DFT results

Y$_6$SnS$_4$ (#63) by r2SCAN meta-GGA → states at Fermi level with spin-orbit coupling 0.41 per eV per atom
alpha-molybdenum monoboride by r2SCAN meta-GGA → states at the Fermi level 0.31 per eV per atom